Simulation summary

When C₃H₈CaNO₇P (P2₁) is calculated with r²SCAN+rVV10 and r²SCAN, the strongest infrared line is 2867 cm-1, the strongest infrared line's intensity is 2011 km/mol, the total infrared intensity is 13425 km/mol and the highest polar longitudinal frequency is 3522 cm-1.

When W₃MoSe₂S₆ (P-6m2) is calculated with r²SCAN+rVV10 and r²SCAN, the strongest infrared line is 379 cm-1, the strongest infrared line's intensity is 35.6 km/mol, the total infrared intensity is 95.2 km/mol and the highest polar longitudinal frequency is 468 cm-1.

We ran r²SCAN+U and PBEsol+U on Sr₃ZnCoO₆ (C2/c) and found that its strongest infrared line is 258 cm-1, its strongest infrared line's intensity is 1218 km/mol, its total infrared intensity is 6893 km/mol and its highest polar longitudinal frequency is 609 cm-1.

When orthorhombic dibarium silicate (Pnma) is calculated with DFT-r2SCAN, the strongest infrared line is 906 cm-1, the strongest infrared line's intensity is 892 km/mol, the total infrared intensity is 4480 km/mol and the highest polar longitudinal frequency is 979 cm-1.

We ran r²SCAN+U and HSE06 on MnScInF₆ (P312) and found that its strongest infrared line is 333 cm-1, its strongest infrared line's intensity is 872 km/mol, its total infrared intensity is 2977 km/mol and its highest polar longitudinal frequency is 540 cm-1.

When LaMgON (Pca2₁) is calculated with DFT-r2SCAN, the strongest infrared line is 225 cm-1, the strongest infrared line's intensity is 459 km/mol, the total infrared intensity is 4151 km/mol and the highest polar longitudinal frequency is 658 cm-1.

We ran r²SCAN+U and HSE06 on GaZrMoO₆ (P4₂nm) and found that its strongest infrared line is 475 cm-1, its strongest infrared line's intensity is 2591 km/mol, its total infrared intensity is 14022 km/mol and its highest polar longitudinal frequency is 799 cm-1.

When MgZnSe₂ (Pmn2₁) is calculated with r²SCAN+rVV10 and r²SCAN, the strongest infrared line is 289 cm-1, the strongest infrared line's intensity is 202 km/mol, the total infrared intensity is 919 km/mol and the highest polar longitudinal frequency is 331 cm-1.

We ran DFT-r2SCAN on ZnInAlS₄ (I-4) and found that its strongest infrared line is 446 cm-1, its strongest infrared line's intensity is 679 km/mol, its total infrared intensity is 2491 km/mol and its highest polar longitudinal frequency is 475 cm-1.

When Ni(H₂PO₄)₂·2H₂O (P2₁/c) is calculated with r²SCAN+U+rVV10 and HSE06, the strongest infrared line is 3036 cm-1, the strongest infrared line's intensity is 5218 km/mol, the total infrared intensity is 27517 km/mol and the highest polar longitudinal frequency is 3410 cm-1.

We ran r²SCAN+U and HSE06 on K2MnF4 (I4/mmm) and found that its strongest infrared line is 436 cm-1, its strongest infrared line's intensity is 387 km/mol, its total infrared intensity is 1344 km/mol and its highest polar longitudinal frequency is 496 cm-1.

We ran DFT-r2SCAN on AgZrO(PO4) (C2/c) and found that its strongest infrared line is 441 cm-1, its strongest infrared line's intensity is 1825 km/mol, its total infrared intensity is 9017 km/mol and its highest polar longitudinal frequency is 1115 cm-1.